We ran DFT (PBEsol) on a single Re adatom on the W(211) surface (remark: the same calculation in r2SCAN+rVV10 missed its lab check on barriers) and found that its hopping diffusion barrier E_hop along the lowest-barrier direction is 0.917 eV.

When a single Mo atom adsorbed on a pseudomorphic Ru bilayer on Cu(111) is calculated with RPBE (remark: not checked against measurements; the adatom is partly embedded, or the surface buckles under it; probably depends on the cell's size; the added element's arrangement is assumed), the hopping diffusion barrier E_hop along the lowest-barrier direction is 1.145 eV and the barrier for replacement of a surface-layer atom by the adatom (exchange process) is 1.320 eV.

We ran RPBE on a single Mo adatom on the Ir(110) surface (remark: the same calculation in r2SCAN+rVV10 missed its lab check on barriers) and found that its hopping diffusion barrier E_hop along the lowest-barrier direction is 0.786 eV, its surface migration energy by the hopping mechanism, second easiest direction is 1.552 eV and its barrier for replacement of a surface-layer atom by the adatom (exchange process) is 0.811 eV.

When a single W atom adsorbed on the Ru(0001) surface at a biaxial tensile strain of 3% is calculated with RPBE (remark: not checked against measurements), the hopping diffusion barrier E_hop along the lowest-barrier direction is 0.563 eV.

When a single Pd adatom on Ta(110) is calculated with DFT (PBEsol) (remark: the same calculation in r2SCAN+rVV10 missed its lab check on barriers), the hopping diffusion barrier E_hop along the lowest-barrier direction is 0.533 eV.

We ran DFT (PBEsol) on a single W adatom on Mo(110) with Ni in a quarter of its top layer (remark: not checked against measurements; the added element's arrangement is assumed) and found that its hopping diffusion barrier E_hop along the lowest-barrier direction is 1.310 eV and its barrier for replacement of a surface-layer atom by the adatom (exchange process) is 1.123 eV.

When a single Cu adatom on two layers of pseudomorphic Ni on Co(0001) is calculated with r2SCAN+rVV10 (remark: not checked against measurements; the added element's arrangement is assumed), the hopping diffusion barrier E_hop along the lowest-barrier direction is 0.084 eV.

When a single Ag adatom on Ag(111) is calculated with RPBE (remark: the same calculation in r2SCAN+rVV10 missed its lab check on barriers), the hopping diffusion barrier E_hop along the lowest-barrier direction is 0.053 eV.

When a single Cu adatom on the Rh(110) surface is calculated with RPBE (remark: the same calculation in r2SCAN+rVV10 missed its lab check on barriers), the hopping diffusion barrier E_hop along the lowest-barrier direction is 0.451 eV, the surface migration energy by the hopping mechanism, second easiest direction is 1.010 eV and the barrier for replacement of a surface-layer atom by the adatom (exchange process) is 0.911 eV.